Computed values

| Formula | Space group | System | Method | Remark | Result | measured |
|---|---|---|---|---|---|---|
| NbW3S8 | Pmm2 | - | LDA | - | calculated energy gap 0.00 eV | - |
| GdAg₃B | Pm3̄m, #221 | using the GdRh₃B cell parameters | PBEsol | - | largest local magnetic moment (spin contribution) 6.856 μB | - |
| ReSSe | P-6m2 | - | optB88-vdW | - | V/N 19.5 Å^3/atom | - |
| Al3PAsSb | P3m1 | - | r²SCAN | - | ΔH_f -0.48 eV per atom | - |
| AuSn₂Sb₂ | Aea2, #41 | biaxially strained by +1% in the (001) plane | optB88-vdW | doubtful | DOS within ~0.2 eV of E_F 0.485 states/eV per atom | - |
| hafnium orthosilicate (HfSiO₄) | F4̄3m, #216 | - | HSE06@PBE | - | calculated energy gap 6.36 eV | HfSiO4 (amorphous): band gap = 6.0 eV |
| CoPtSi₂ | Pm, #6 | - | LDA | - | ΔH_f -0.73 eV per atom | - |
| NiAg | R3̄m, #166 | using the NiCu cell parameters | PBE | - | Fermi-surface average of v_F 3.862 10⁵ m/s; largest local magnetic moment (spin contribution) 0.120 μB | - |
| Mg₂CdHg₃O₆ | R3, #146 | biaxially strained by +1% in the (0001) plane | HSE06+D3(BJ) | - | calculated direct gap E_g,dir 0.699 eV | - |
| Nb2O5 | I4/mmm | - | r²SCAN | - | ΔH_f -2.72 eV per atom | Nb2O5 (phase not stated): formation enthalpy = -455.2 kcal/mol (298 K, combustion calorimetry) |
| TiWSi₄ | Amm2, #38 | biaxially strained by +1.6% in the (001) plane | PBE | - | V/N 14.5 Å^3/atom | - |
| Sr2ZrVO6 | P4/mmm | - | r²SCAN | doubtful: it includes the strain energy of another functional's geometry | ΔH_f -3.25 eV per atom | - |
| NbMoAs2 | P-6m2 | +1.2% shear strain between [1-100] and [11-20] | PBEsol | - | DOS within ~0.2 eV of E_F 0.705 states/eV per atom; strain energy 0.480 meV/atom; tangential stress 0.796 GPa | - |
| Y3InN4 | Pm-3m | on the lattice of Sc3InN4 | LDA | - | bulk modulus 385 GPa | - |
| TaVO5 | I4mm | at 20 GPa | PBEsol | - | relative volume variation -21.02 % | - |
| Ga₂Al₂SbAs₃ | Cm, #8 | - | PBE | - | conduction-band effective mass 0.05 m_e | - |
| Mo3ReS4Se4 | P3m1 | -2.25% biaxial strain in the (0001) plane, other dimensions held | vdW-DF2 | - | magnetic moment 0.02 μ_B/atom | - |
| BaCa₂MnAs₃ | Pnma, #62 | - | PBE | - | largest local magnetic moment (spin contribution) 3.590 μB | - |
| vanadium(IV) telluride (VTe₂) | - | ultrathin sheet | PBE | - | magnetic moment 0.29 μ_B/atom | - |
| Na₁₁Tl₃Mn₂O₉ | P3, #143 | - | PBE+U | - | ΔH_f -1.41 eV per atom | - |
| TaSiC₂ | P3m1, #156 | pressurized to 1.5 GPa | PBEsol | - | V/N 12.1 Å^3/atom | - |
| MgAg₂SiTe₄ | I4̄, #82 | - | MS2 | - | hole effective mass m_h* harmonically averaged over directions 0.326 m_e | - |
| RuAl₂ | I4/mmm, #139 | biaxially strained by +0.5% in the (001) plane | MACE-MPA-0 (machine-learned potential) | without LO-TO splitting | maximum zone-center phonon frequency (no LO-TO splitting) 416 cm⁻¹ | - |
| CuGe₃Se₃Te | P4/mmm, #123 | - | PBEsol | - | calculated energy gap 0.00 eV | - |
| Cs₂Fe₂Cl₃I₃ | Cm, #8 | - | HSEsol | - | largest local magnetic moment (spin contribution) 3.641 μB | - |
| Mg₂SbBr | P6̄m2, #187 | - | PBEsol | - | calculated direct gap E_g,dir 0.196 eV | - |
| Sn₃Se₅S | - | ultrathin sheet, +2% equibiaxial in-plane strain | HSE06 | doubtful: the step to a band edge, which was taken from another method's bands, may not hold here | electron affinity 5.23 eV | - |
| Sn6PbSi3 | Cm | -4.5% uniaxial strain along [100] | r²SCAN | - | distance from Pb to its farthest first-shell neighbor 2.896 Å; mean ε_trans 1.032 % | - |
| BiAsSeTe2 | - | sheet | PET-MAD-S 1.6 (machine-learned potential) | - | ΔH_f -0.15 eV per atom | - |
| PdAu | R-3m | -0.5% biaxial strain in the (0001) plane | PBEsol | - | strain perpendicular to the (0001) plane 0.501 % | - |
| Y₃GaN₄ | P3m1, #156 | pressurized to 8 GPa | PBE | doubtful | average electronic part of the relative permittivity 7.515; orientationally averaged refractive index in the long-wavelength limit 2.741 | - |
| potassium tetrafluoropalladate(II) (K₂PdF₄) | I4/mmm, #139 | - | PBEsol | - | a 4.307 Å; c lattice constant 12.75 Å; theoretical density 3.659 g/cm³; average nearest-neighbor distance 2.227 Å | - |